Computed values

1. trigonal Cd2STe (P3m1), +1% isotropic strain within the (0001) plane: r²SCAN calculated direct gap Eg,dir 0.519 eV
2. rhombohedral Mg2AsBr (R3m): HSE calculated direct gap Eg,dir 0.821 eV